Q: What does GGA-PBEsol give for a S-on-O substitution (S_O) (site 7 of 8) in HfTiGe2O8 in Pm (1 in every 32 substituted) (remark: doubtful: the cells may differ in a second way, such as a distortion that only some of them made, so their differences needn't come from the stated change)?
A: The substitution energy is 2.7 eV.

Q: What does BEEF-vdW give for a Na-on-Ca substitution (Na_Ca) in Ca2RuZn3 in R-3m (1 in every 8 substituted)?
A: The substitution energy is 0.6 eV.

Task: estimate the GGA-PBEsol result for a Hg-on-Ga substitution (Hg_Ga) in ScPtGa in P31m (1 in every 9 substituted).
Answer: substitution energy 0.9 eV

Q: What does HSE give for a Zr-on-Ti substitution (Zr_Ti) in Ti2ZnSn in I4/mmm (1 in every 18 substituted)?
A: The substitution energy is -0.1 eV.

Q: What does MACE-MPA-0 (machine-learned potential) give for Se substituting for P in Sc8P3S4O in R-3m (1 in 6)?
A: The substitution energy is 0.1 eV.

Q: What does r²SCAN give for a Ga-on-Fe substitution (Ga_Fe) in FeAl (iron monoaluminide) in Pm-3m (1 in every 16 substituted) (remark: doubtful: the cells may be in different spin or electronic states, so their differences needn't come from the stated change)?
A: The substitution energy is -1.0 eV.

Q: What does HSE give for a Re-on-Ti substitution (Re_Ti) in LiNbO3-type zinc metatitanate in R3c (1 in every 8 substituted) (remark: doubtful: it includes the strain energy of another functional's geometry)?
A: The substitution energy is 5.8 eV.

Q: What does HSE give for a Se-on-Sb substitution (Se_Sb) in Zn2Si2As3Sb in C2 (1 in every 4 substituted) (remark: doubtful: it includes the strain energy of another functional's geometry)?
A: The substitution energy is 0.2 eV.

Q: What does r²SCAN give for a Sb-on-Cd substitution (Sb_Cd) (next to 4 Te) in ordered CdS0.25Te0.75 in Pmm2 (1 in every 16 substituted) (remark: doubtful)?
A: The substitution energy is 2.7 eV.

Q: What does GGA-PBEsol give for Ni substituting for Ga (site 2 of 6) in Ga3AlP3Sb in P3m1 (1 in 18) (remark: doubtful: the cell isn't fully relaxed)?
A: The substitution energy is 0.0 eV.

Q: What does PET-MAD-S 1.6 (machine-learned potential) give for V substituting for Ta (site 2 of 3) in Ta6Mo in I4/mmm (1 in 30)?
A: The substitution energy is 0.0 eV.

Task: estimate the GGA-PBEsol result for Ba substituting for Cs (site 2 of 2) in Cs3H2F in Immm (1 in 27) (remark: doubtful).
Answer: substitution energy 0.0 eV

Q: What does HSE give for S substituting for O in CuRh2O4 in I41/amd (1 in 16) (remark: doubtful: it includes the strain energy of another functional's geometry)?
A: The substitution energy is 0.9 eV.

Q: What does MACE-MPA-0 (machine-learned potential) give for Au substituting for Zn (site 4 of 5) in Sr2PtZn7 in C222 (1 in 21)?
A: The substitution energy is -0.9 eV.

Q: What does r²SCAN give for Ag substituting for Au (11-fold site) in MgAu7Al2 in Fmmm (1 in 21)?
A: The substitution energy is 0.4 eV.

Task: estimate the rev-vdW-DF2 result for a Bi-on-Se substitution (Bi_Se) (site 2 of 6) in HfPt3Se6Te2 in P3m1 (1 in every 18 substituted) (remark: doubtful: it includes the strain energy of another functional's geometry).
Answer: substitution energy 0.6 eV

Task: estimate the BEEF-vdW result for a Br-on-Se substitution (Br_Se) (site 1 of 3) in ordered Sc2S0.5Se2.5 in C2/m (1 in every 15 substituted) (remark: doubtful: it includes the strain energy of another functional's geometry).
Answer: substitution energy -0.4 eV

Q: What does HSE give for a vanadium-on-Al substitution in H-phase Ti2AlC (1 in every 8 substituted) (remark: doubtful)?
A: The substitution energy is 1.5 eV.

Task: estimate the r²SCAN result for Hf substituting for Al in Pt3Al in P4/mbm (1 in 8).
Answer: substitution energy -1.3 eV

Q: What does MS-PBEl give for a Pb-on-Ga substitution (Pb_Ga) in Co7Ga in Fm-3m (1 in every 4 substituted) (remark: doubtful: it includes the strain energy of another functional's geometry)?
A: The substitution energy is 2.6 eV.

Q: What does r2SCAN+rVV10 give for a Co-on-Pd substitution (Co_Pd) in SrPdP in P213 (1 in every 8 substituted)?
A: The substitution energy is 0.9 eV.

Task: estimate the GGA-PBEsol result for a S-on-F substitution (S_F) in SrMnF6 in R-3m (1 in every 24 substituted) (remark: doubtful: the cell isn't fully relaxed).
Answer: substitution energy 4.8 eV

Q: What does MACE-MPA-0 (machine-learned potential) give for a Ti-on-Nb substitution (Ti_Nb) (site 2 of 2) in NbIr in Pmma (1 in every 12 substituted)?
A: The substitution energy is -0.4 eV.

Q: What does SevenNet-l3i5 (machine-learned potential) give for a Pt-on-Pd substitution (Pt_Pd) in Pd2Cu13 in P-1 (1 in every 4 substituted)?
A: The substitution energy is -0.2 eV.

Task: estimate the MACE-MPA-0 (machine-learned potential) result for a Ta-on-Sc substitution (Ta_Sc) (site 1 of 2) in Sc4InSnC2 in P-6m2 (1 in every 16 substituted).
Answer: substitution energy 0.0 eV

Q: What does MS1 give for a S-on-Cl substitution (S_Cl) in LiH2OCl in Pmma (1 in every 8 substituted) (remark: doubtful: it includes the strain energy of another functional's geometry)?
A: The substitution energy is 3.0 eV.

Q: What does PET-OMat-S (machine-learned potential) give for a Mo-on-Ga substitution (Mo_Ga) in D03 Fe3Ga in Fm-3m (1 in every 8 substituted)?
A: The substitution energy is 0.6 eV.

Task: estimate the HSE result for a Ga-on-Pd substitution (Ga_Pd) in Pd3In7 in Im-3m (1 in every 12 substituted) (remark: doubtful).
Answer: substitution energy 2.1 eV

Q: What does HSE give for a Rh-on-Ta substitution (Rh_Ta) in fergusonite gadolinium tantalate in C2/c (1 in every 4 substituted) (remark: doubtful: it includes the strain energy of another functional's geometry)?
A: The substitution energy is 9.9 eV.

Q: What does GGA-PBEsol give for Cu substituting for Mg in MgCdS2 in P-4m2 (1 in 8)?
A: The substitution energy is 3.2 eV.

Q: What does MS-B86bl give for Fe substituting for In (next to 2 In and 10 Sr) in Sr7In3O2 in P2/m (1 in 6) (remark: doubtful: it includes the strain energy of another functional's geometry)?
A: The substitution energy is 2.7 eV.

Q: What does HSE give for a Pd-on-Al substitution (Pd_Al) in A15 triniobium aluminide in Pm-3n (1 in every 16 substituted) (remark: doubtful: the cell isn't fully relaxed)?
A: The substitution energy is -0.3 eV.